Q: What does r²SCAN give for V64IrSi31C32 in P-6m2 (no spin)?
A: The V/N is 11.2 A^3/atom.

Task: estimate the r2SCANh result for Y16Zn7SnS32 in P-43m.
Answer: V/N 24.0 A^3/atom

Task: estimate the r²SCAN result for VCr2AlB4 in Pmmm (spin-restricted).
Answer: V/N 8.7 A^3/atom

Q: What does r²SCAN give for HoFe3Ge2 in Pnma?
A: The V/N is 15.5 A^3/atom.